First-principles data

Compound & Symmetry & System & Method & Remark & Electron effective mass [m_0] \\
\hline
monoclinic Ag1 C4 Cu1 N6 & C2/m & 1 + 1 superlattice & rev-vdW-DF2 & doubtful: it relaxed to a cell whose proportions differ from the given one's by over 8% & 0.39 \\